Simulation summary

Formula  Symmetry  Case  Theory  Result
Hf2IrNi3  R-3m  -  DFT-PBEsol  density of states within about 0.2 eV of the Fermi energy 0.778 states/eV per atom; shear modulus (VRH average) 101.6 GPa; VRH-averaged elastic modulus E 263.9 GPa; C11 363.2 GPa; C12 149.4 GPa; C13 152.7 GPa
N1 Sn1 Y1 Zn2  P4/mmm  in the Mg₂YSnN lattice  optB88-vdW  density of states within about 0.2 eV of the Fermi energy 0.180 states/eV per atom
Ta2Ge  I4/mmm  -  DFT-r2SCAN  density of states within about 0.2 eV of the Fermi energy 0.415 states/eV per atom; ⟨vF⟩ 5.776 10⁵ m/s; direction-averaged Drude plasma frequency 4.927 eV; free-carrier plasma energy in the ab plane 4.596 eV; c-axis Drude plasma frequency 5.529 eV; ρ × λ (directional average) 14.07 10⁻¹⁶ Ω m²
Cr1 Ni2 Pd1  P4/mmm  -  DFT-r2SCAN  density of states within about 0.2 eV of the Fermi energy 1.120 states/eV per atom; ⟨vF⟩ 2.284 10⁵ m/s; spin polarization around the Fermi energy 88.46 %; largest on-site spin moment 3.027 μ_B
Cu1 Ir2 Zr1  P4/mmm  -  r2SCAN+rVV10  density of states within about 0.2 eV of the Fermi energy 0.776 states/eV per atom; ⟨vF⟩ 3.333 10⁵ m/s
Sc2 Y1  P6/mmm  -  DFT-HSE06  density of states within about 0.2 eV of the Fermi energy 1.437 states/eV per atom; ⟨vF⟩ 2.379 10⁵ m/s
Au1 B2 Zr2  Cmmm  -  DFT (LDA)  density of states within about 0.2 eV of the Fermi energy 0.518 states/eV per atom
Ir2PdGa3  P4/mmm  -  v2-sregTM  density of states within about 0.2 eV of the Fermi energy 0.238 states/eV per atom
Cu1 F2 O2 Sr2  I4/mmm  -  DFT-HSE06  density of states within about 0.2 eV of the Fermi energy 0.083 states/eV per atom
ScW2B4  Immm  -  DFT (LDA)  density of states within about 0.2 eV of the Fermi energy 0.207 states/eV per atom
Hf4AgCu  P4/mmm  -  DFT-PBEsol  density of states within about 0.2 eV of the Fermi energy 0.523 states/eV per atom; shear modulus (VRH average) 57.26 GPa; VRH-averaged elastic modulus E 149.4 GPa; C11 206.8 GPa; C12 72.63 GPa; C13 105.5 GPa
Ca2 Ni2 Zn1  Immm  ε_biax = +1.6% in the (100) plane  DFT-r2SCAN  density of states within about 0.2 eV of the Fermi energy 0.503 states/eV per atom; total energy per atom referenced to zero strain 2.611 meV atom⁻¹; ⟨σ∥⟩ (tension positive) 1.347 GPa
In1 O2 S1 Zr4  P-6m2  -  DFT-HSE06  density of states within about 0.2 eV of the Fermi energy 0.408 states/eV per atom
HfSnS2Te2  P3m1  -  TM  density of states within about 0.2 eV of the Fermi energy 0.519 states/eV per atom
Bi1 Cu1 Sn1 Te1  R3m  -  vdW-DF-cx  density of states within about 0.2 eV of the Fermi energy 0.147 states/eV per atom
Al3 Bi2 Ga1 N2  Cmm2  in the GaAl₃N₂Sb₂ lattice  r2SCAN+D3(BJ)+SOC  density of states within about 0.2 eV of the Fermi energy 0.221 states/eV per atom